First-principles data

| Formula | Case | Method | Remark | ¹⁷O quadrupole coupling C_Q (eQV_zz/h) [MHz] |
|---|---|---|---|---|
| amorphous InGaZnO4 | O atom (bonded to 2 In and 1 Ga; 3.35 Å from the defect) at an O vacancy holding one H (charge -1; as H on metal; the missing O was bonded to 2 In, 1 Ga and 1 Zn; nearest metals In at 2.1 Å, Ga at 2.1 Å, Zn at 2.2 Å, In at 2.3 Å and Zn at 3.3 Å) | HSE06 on r2SCAN geometries | such values missed their lab check; a learned potential made the glass; it may ionize in a larger cell; metals trap two of the electrons, and in HSE06 such forms are almost never as stable as charge +1 | 4.04 |